Simulation summary

CoNpPt [Imma] by DFT (r2SCAN) => largest atomic moment 3.85 μB, magnetisation 0.65 T, size of the spin polarisation at Fermi level 83 %, lead of parallel spins over the best other order -52 meV per magnetic atom
CuTe3Y4 [Cmmm], neutral copper vacancy defect (VCu), μ_Cu at the Cu-rich limit by r2SCAN+rVV10 => formation energy 0.74 eV
MgZnSn2As4 [I-4], Mn on Sn's site by the study of a defect (r2SCAN+rVV10, along one configuration coordinate) => width of the defect's emission band at half its height, at 300 K 0.19 eV, defect's Huang-Rhys factor 5.2
Cu2Ge2Sr (103) [I4/mmm] by DFT (r2SCAN) => surface energy 0.86 J/m²
Ag2MgSiTe4 [I-4] by r2SCANh => theoretical band gap 1.88 eV
Au8Sn3 [R-3c] by DFT (r2SCAN) => density 14.85 g/cm³, energy above competing phases 92 meV/atom, cohesive energy 3.32 eV/atom, states at Fermi level 0.33 per eV per atom
As2InK2Na [Ibam] by hybrid DFT (HSE06) => theoretical band gap 1.42 eV
Cu2BeSiTe4 [I-4] by DD-r2SCANH with spin-orbit coupling => theoretical band gap 1.14 eV